Crystal; Symmetry; System; Theory; Result
BaIr2B2; I4/mmm, no. 139; -; r²SCAN; density of states within about 0.2 eV of the Fermi level 0.233 states/eV per atom
Sr2Pd2Al; Fdd2, no. 43; -; WC; density of states within about 0.2 eV of the Fermi level 0.535 states/eV per atom
Hf3MoC4; I4/mmm; -; TASK; density of states within about 0.2 eV of the Fermi level 0.312 states/eV per atom
ZrTiCo2; Fm-3m, no. 225; -2.4% biaxial (111) strain at constant perpendicular cell length; WC; "density of states within about 0.2 eV of the Fermi level 1.182 states/eV per atom; mean Fermi velocity 2.859 10⁵ m/s; spin polarisation near the Fermi level 2.28 %; largest spin moment on one atom 0.698 μB"
MoCo5PtAl; Amm2, no. 38; -; PBEsol; "density of states within about 0.2 eV of the Fermi level 1.217 states/eV per atom; spin polarisation near the Fermi level -24.60 %; largest spin moment on one atom 0.785 μB; magnetocrystalline anisotropy (positive for an easy axis) 0.134 meV/atom; magnetocrystalline anisotropy per volume (positive for an easy axis) 1.830 MJ/m³; orbital moment of the most magnetic element 0.030 μB"
Zr3B2; P4/mbm; -; r²SCAN+SOC; density of states within about 0.2 eV of the Fermi level 1.012 states/eV per atom
Ti2ScN; R-3m; -; optB88-vdW; "density of states within about 0.2 eV of the Fermi level 1.183 states/eV per atom; mean Fermi velocity 1.764 10⁵ m/s"
VPt3Zn2; P4/mmm, no. 123; -; WC; density of states within about 0.2 eV of the Fermi level 0.508 states/eV per atom
Y3PSb2; P-3m1, no. 164; +0.75% (0001) biaxial strain; MGGAC; density of states within about 0.2 eV of the Fermi level 0.096 states/eV per atom
InAl3N2P2; Cmm2; -; HSE06; density of states within about 0.2 eV of the Fermi level 0.044 states/eV per atom
Ag4CuIn3; P3m1, no. 156; +0.8% (11-20) biaxial strain; r²SCAN; "density of states within about 0.2 eV of the Fermi level 0.272 states/eV per atom; energy relative to the unstrained cell 0.833 meV/atom; mean in-plane stress, positive in tension 0.818 GPa"
AlGa; R-3m; -0.5% biaxial strain in the (0001) plane; HSE06; "density of states within about 0.2 eV of the Fermi level 0.335 states/eV per atom; mean Fermi velocity 16.19 10⁵ m/s"
Ti3Nb; Pmmn, no. 59; applied [100]–[010] shear of +2.25%; r²SCAN; "density of states within about 0.2 eV of the Fermi level 1.189 states/eV per atom; energy relative to the unstrained cell 1.056 meV/atom; shear stress 0.831 GPa"
Ti4O5; I4/m, no. 87; -; r²SCAN; density of states within about 0.2 eV of the Fermi level 0.429 states/eV per atom
Pd8SeS; P-4, no. 81; -; PBEsol; density of states within about 0.2 eV of the Fermi level 0.481 states/eV per atom
Ba2CoLiN; P4/mmm, no. 123; -; BEEF-vdW; "density of states within about 0.2 eV of the Fermi level 0.604 states/eV per atom; shear modulus (Hill average) 24.05 GPa; Young's modulus (Hill average) 60.98 GPa; elastic constant C11 79.51 GPa; elastic constant C12 11.95 GPa; elastic constant C13 14.04 GPa"